Calculated properties

When cubic Ba2PbHfO6 in Fm-3m, #225 is calculated with DFT-r2SCAN, the net magnetization is 0.0 μB per atom.

When cubic CaYIr4 in F-43m, #216 is calculated with isotropic Eliashberg theory in PBEsol, the isotropic Eliashberg T_c is 10.7 K.